Compound & Space group & Case & Theory & Result \\
\hline
CuIn₂O₄ (copper indium oxide) & I4₁/amd, No. 141 & Ge replacing In, substitution level 1/8 & GGA-PBEsol & near-Fermi-level density of states (DOS, window half-width ≈ 0.4 eV) 0.498 states/eV per atom; spin polarization P close to the Fermi level -68.93 %; M_tot per cell 3 Bohr magnetons; maximum local spin moment 0.506 Bohr magnetons \\
beta-silver telluride & P2₁/c, No. 14 & - & r²SCAN & near-Fermi-level density of states (DOS, window half-width ≈ 0.4 eV) 0.127 states/eV per atom \\